With DD-PBE0 on HSE06 geometries, we obtain for Hf on Al's site next to Mg on Al's site in α-Al2O3 (R-3c) (charge +1, spin 1/2, about C1 symmetry, nucleus: Al with 6 O at 1.85 to 1.95 Å, 3.28 Å from the atom with the most spin) (remark: the isotropic part lacks core polarization) a ²⁷Al Fermi contact coupling A_iso of -8.83 MHz and a ²⁷Al anisotropic hyperfine constant b (A∥ = a + 2b) of 0.59 MHz.
Calculations on Be migration by the vacancy mechanism in Rh (Fm-3m) (on Rh's site, paired with a vacancy of Rh) with PBEsol on r²SCAN geometries (remark: not checked against measurements) yield a migration barrier in all three dimensions of 1.37 eV, a maximum saddle-point energy of the dopant-moving jumps, with the lowest dopant–vacancy pair as zero of 0.49 eV and an E_b(solute–vacancy), with E_b > 0 for attraction of 0.02 eV.
Calculations on W_Ti in tetragonal STO (I4/mcm) (charge +1, spin 1/2, about C1 symmetry, nucleus: Ti with 6 O at 1.88 to 2.03 Å, 3.95 Å from the atom with the most spin) with PBEsol on HSE06 geometries (remark: hardly checked against measurements for such a metal; some of the distortion may be the host's own; the orbital term is left out, and may be large) yield an axial component of the ⁴⁷Ti hyperfine tensor, (A∥ − a_iso)/2 of 1.17 MHz.
Calculations on Ni_Hf in zircon-type hafnium orthosilicate (minimum-energy configuration at every charge state) with r2SCAN (remark: one charge would lose its carrier to a band; not checked against measurements) yield a (0/-) defect level above the top of the valence band of -0.44 eV, a pressure coefficient of ε(0/-1) − E_V of -24 meV/GPa and a rate of change with pressure of E_C − E_T for the (0/-1) level of 48 meV/GPa.
Calculations on the reaction Si-N-H* + BCl3 → Si-N-BCl2* + HCl (next cycle's ligand exchange; following N-H* + SiCl4 → N-SiCl3* + HCl and then N-SiCl3* + NH3 → N-SiCl2(NH2)* + HCl and then N-SiCl2(NH2)* + NH3 → N-SiCl(NH2)2* + HCl and then N-SiCl(NH2)2* + NH3 → N-Si(NH2)3* + HCl; the grafted Si is bonded to one NH of the surface) on β-Si3N4(0001) terminated with 6.0 NH2 and 6.0 NH groups per nm² (cell area 1.50 nm²) with transition-state theory on HSE06-D3(BJ)//r²SCAN+rVV10 with a CCSD(T) cluster correction (remark: r2SCAN+rVV10 missed its lab check on barriers) yield a base-10 logarithm of the forward reaction rate constant (s⁻¹) from the adsorbed complex at 100 °C of -1.5, a base-10 logarithm of the forward reaction rate constant (s⁻¹) from the adsorbed complex at 200 °C of 1.6, a base-10 logarithm of the forward reaction rate constant (s⁻¹) from the adsorbed complex at 300 °C of 3.6 and a base-10 logarithm of the forward reaction rate constant (s⁻¹) from the adsorbed complex at 400 °C of 5.1.
Calculations on the reaction Si-CH3 + HBr → Si-Br + CH4 of one molecule with one Si-CH3 bond in amorphous organosilicate dielectric (SiCOH) containing one -CH3 group per silicon atom (simulated as Si22C22O33H66) (one site picked for a low-lying product, d(Si–C) = 1.85 Å, attacked Si bound to 2 O + 2 C, leaving C to 3 H + 1 Si, ∠Si–C–X = 111°, 111°, 112°) with r²SCAN on r²SCAN+rVV10 geometries (remark: barely checked against measurements; the glass is a bond-switching model; probably about 0.2 eV too low, to judge by coupled cluster on molecules) yield a TS energy (relative to the isolated molecule and bare glass) of 1.36 eV and a barrier to reaction from the molecule's energetically most favourable state beside the bond of 1.40 eV.
Calculations on Na_Al in wurtzite aluminum nitride (P6_3mc) (total magnetization (μB): 2 for q = +2, 3 for q = +1) with DD-r²SCAN (remark: the spin is unsure; may be a broken-symmetry spin state; such values missed their lab check) yield a vertical optical emission energy, conduction band to defect, charge +2 before capture of 5.45 eV and a vertical photoionization energy for hole emission from charge state +2 of 1.20 eV.
Calculations on an O atom (bonded to 2 In and 2 Zn; 3.46 Å from the defect) at interstitial H (charge +1; as a hydroxyl; nearest metals Zn at 2.3 Å, Zn at 2.4 Å, Zn at 2.6 Å, Zn at 2.6 Å and Zn at 2.6 Å) in amorphous InZnO_x (In/Zn = 1/2) with r2SCAN (remark: not checked against measurements; a learned potential made the glass; without the cell's charged background, about 0.2 eV higher per unit of positive charge; with the core hole its sign may differ) yield an O 1s BE shift (initial state only) vs. mean O BE of the defect-free film of 0.05 eV and an O 1s binding energy shift in the initial-state approximation, relative to the same atom without the defect of 0.01 eV.
With r²SCAN-D4 on a saddle from the learned potential OrbMol-v2, we obtain for RhH2Cl + AlH3 → RhH3 + AlH2Cl (gas-phase ligand exchange) (remark: not checked against measurements; DFT didn't confirm this saddle) a singlet TS electronic energy with respect to the isolated reactants of -213.5 kJ/mol.
Calculations on an O atom (bonded to 3 In at 2.08 to 2.14 Å) in amorphous InZnO_x (In/Zn = 2/1) (quenched, defect-free, sample ID 4) with r²SCAN with semicore states (remark: such values missed their lab check; a learned potential made the glass) yield an electric quadrupole coupling constant C_Q of the O-17 nucleus of 5.44 MHz.
With PBEsol ΔSCF on HSE06 geometries, we obtain for an O atom (bonded to 1 H at 0.99 Å and 2 Al at 1.78 to 1.85 Å; bonded to the added H; 2.4 Å into the amorphous Al2O3 from the interface) at an O vacancy with added H (charge +3; 2.6 Å into the amorphous Al2O3 from the interface) in a stack of a-Al2O3/a-InGaZn4O7 stack (remark: atoms' shifts narrowly missed their lab check; one small model of the interface; includes a wider rearrangement of the stack; atoms move off their sites; the passivant doesn't stay bonded at the defect) a ΔE_B(O 1s) referenced to the average line position inside the a-Al2O3 layer without the defect of 2.11 eV, an initial-state contribution to the O 1s core-level shift relative to the mean line position inside defect-free amorphous Al2O3 of 1.65 eV and a ΔBE(O 1s), final-state component, w.r.t. avg. BE inside defect-free a-Al2O3 of 0.46 eV.
With LAK ΔSCF on r²SCAN geometries, we obtain for an In atom (neighbours O at 2.05, 2.07, 2.12, 2.33 and 2.44 Å; nearest metal Zn at 3.07 Å) in amorphous In-Ga-Zn-O (In:Ga:Zn = 1:4:1) (quenched, defect-free, sample ID 7) (remark: not checked against measurements; a learned potential made the glass) an In 3d chemical shift in binding energy, referenced to the average of all In sites in the defect-free film of 0.64 eV.
With r²SCAN+rVV10, we obtain for originally adsorbate-free Si(111) in the (2×2) adatom/rest-atom reconstruction, with 1.3 I nm⁻² added by adsorption (1.53 nm² supercell) (remark: a rebuilt layer, which a real surface needn't reach; from a provisional projection) a mean ICOHP for I-Si pairs where the added I binds to 1 Si of -5.11 eV and a mean ICOBI per I–Si bond, added I with 1 Si neighbors of 0.92.
With rev-vdW-DF2 on r²SCAN+rVV10 geometries, we obtain for one H2 molecule in amorphous Y2Si2O7 (at one cell's lowest site, centred 2.49 Å from the nearest atom of the undisturbed glass, closest contact H to O 2.18 Å) (remark: not checked against measurements; a learned potential made the glass) a solution energy E_sol (gas-phase reference, negative = bound) of -0.05 eV.
Calculations on an ordered monolayer of the sulfonic acid C10H5F17O3S (R-SO3H → RSO3* + H*, R = 1H,1H,2H,2H-perfluorodecyl, H* on a surface anion) on bare rutile TiO2(110) (3.49 molecules per nm², 2 per cell) with optB88-vdW on rev-vdW-DF2 geometries (remark: not checked against measurements; sensitive to the slab's thickness) yield an energy of reaction per attached molecule starting from the unfunctionalised substrate and the gas (negative if downhill) of -3.02 eV.
Calculations on the reaction of SiBr4 with CH3CH(CH3)OH to form SiBr3OCH(CH3)2 and HBr in the gas phase with PBE0-D3(BJ)//ωB97X-D3(BJ) (remark: the same calculation in ωB97M-V missed its lab check on activation energies; part of the path wasn't followed, so the barrier may be higher) yield a H(TS) − H(separated reactants) at 298 K on the singlet (S = 0) surface of 41.7 kJ/mol.